Computed values

formula, symmetry, system, functional, average isomer shift relative to CaSnO3 or SnO2 [mm/s]
monoclinic PdAu2Sn4, #12, Sn-119 Moessbauer spectrometry, DFT (r2SCAN), 2.27
tetragonal Mg2GaSn3, #123, Sn-119 Moessbauer spectrometry, DFT (r2SCAN), 2.59
orthorhombic Ti3Sn7O20, #65, Sn-119 Moessbauer spectrometry, DFT (r2SCAN), 0.06
tetragonal Ni15ZnSn4, #123, Sn-119 Moessbauer spectrometry, DFT (r2SCAN), 1.40
trigonal Sc2Pd4Sn3, #164, Sn-119 Moessbauer spectrometry, DFT (r2SCAN), 1.84
tetragonal Ca2MgAg3Sn4, #115, Sn-119 Moessbauer spectrometry, DFT (r2SCAN), 2.00
triclinic C6H5O7PSSn2, #2, Sn-119 Moessbauer spectrometry, r²SCAN+rVV10, 3.44
Ca6Fe2Sn7, C2/m, 119Sn Mössbauer spectrum, DFT (r2SCAN), 1.96